compound  symmetry  theory  G-modulus [GPa]  tensile modulus [GPa]
Ga<sub>2</sub>MgPt<sub>2</sub>  P-3m1, trigonal  r2SCAN  43  117
Ti6Ga2N  P-3m1  r2SCAN  72  184
Hf2RuOs  Fm-3m  r2SCAN  119  303
Tb4Rh7As6  Im-3m  r2SCAN  64  169
AsPdSr  P6<sub>3</sub>/mmc, hexagonal  r2SCAN  31  82
half-Heusler LuPtSb  F-43m, cubic  r2SCAN+rVV10  58  150
Ag2In2Te3S  C2  r2SCAN+rVV10  14  37
BiNdO<sub>4</sub>  C2/c, monoclinic  r2SCAN  54  143
Ru<sub>5</sub>Tc<sub>2</sub>W  Amm2, orthorhombic  r2SCAN  182  462
INi<sub>2</sub>Te<sub>4</sub>  C2/m, monoclinic  r2SCAN+rVV10  12  33
AlITe  Pnma, orthorhombic  r2SCAN+rVV10  11  28
Ca<sub>2</sub>F<sub>6</sub>Sr  I4/mmm, tetragonal  r2SCAN+rVV10  41  106